Computed values

When a neutral boron vacancy in YB (R-3m) (B-rich case, periodic cell with 28 atoms) is calculated with SG4 (remark: doubtful: it includes the strain energy of another functional's geometry), the ΔEf is 2.36 eV.
When Mn4Be3Si3O12Se (P-43n) is calculated with PBEsol (remark: not the ground state), the K0 is 122 GPa.
When a substitutional bismuth impurity at the tellurium site (site 1 of 2) in In2Ag2SeTe3 (C2) (1 out of 12) is calculated with r²SCAN+D4, the total magnetic moment per cell is 1 μB and the largest atomic spin magnetic moment is 0.306 μB.
We ran LDA on a neutral calcium vacancy in Al2Ni3Ca (P6/mmm) (36-site supercell) and found that its mean density of states in a window of roughly ±0.4 eV centred on EF is 0.493 states/eV per atom.
We ran PET-OMAD-S (machine-learned potential) on PtRh2Ru (I-4m2) and found that its lowest optical-branch frequency at the BZ center (negative for an imaginary mode) is 162.8 1/cm.
We ran PBEsol on Cu7SrO12 (Im-3) and found that its mean density of states in a window of roughly ±0.4 eV centred on EF is 0.596 states/eV per atom.
We ran PBEsol on CaAg2ZnF8 (C2/m) and found that its average volume per atom is 14.3 A^3/atom.
When calcium aluminum silicon nitride (P21) is calculated with evGW0@PBEsol, the calculated widest gap in the density of states around EF is 5.369 eV and the calculated E_LUMO − E_HOMO is 5.369 eV. When CaAlSiN3 (orthorhombic, Cmc21) is measured, the band gap is 4.91 eV.
We ran HSE06 on a substitutional nitrogen impurity at the oxygen site (site 1 of 3) in RuSrP2O8 (C2/m) (3.12% N substitution) and found that its calculated widest gap in the density of states around EF is 2.024 eV, its calculated E_LUMO − E_HOMO is 2.024 eV, its total magnetic moment per cell is 7 μB and its largest atomic spin magnetic moment is 1.294 μB.
We ran r2SCAN on a neutral barium vacancy (next to 4 Au and 3 Cu) in CuAuBa2 (Pmc21) (32-site supercell) and found that its mean radial shift ⟨Δr⟩ of the defect's first neighbours (negative if inward) is 0.069 angstrom and its maximum atomic displacement in the host lattice is 0.231 angstrom.
We ran r²SCAN+rVV10 on a neutral Se vacancy (site 1 of 6) in PdZrMoSe6 (Cm) (27-atom cell, from the pure elements) and found that its ΔEf is 1.33 eV.
When the (110) facet of Zn2ZrY (P4/mmm) (9.6 Å slab) is calculated with HISS, the mean density of states in a window of roughly ±0.2 eV centred on EF is 0.559 states/eV per atom.
When the (100) facet of Al2GaAs3 (Pmn21) (10.0 Å slab) is calculated with HSE06, the calculated direct band gap is 1.775 eV.
We ran PBEsol+U on the (001) facet of BiCuO3 (P21/c) (16.7 Å slab) and found that its conduction band minimum below the vacuum level is 4.94 eV.
When InCuY4 (P21/m) is calculated with PET-OMat-S (machine-learned potential), the average volume per atom is 27.0 A^3/atom.
We ran LDA on a neutral lanthanum vacancy in La4Te7 (Cmm2) (33-site supercell) and found that its mean density of states in a window of roughly ±0.4 eV centred on EF is 0.318 states/eV per atom.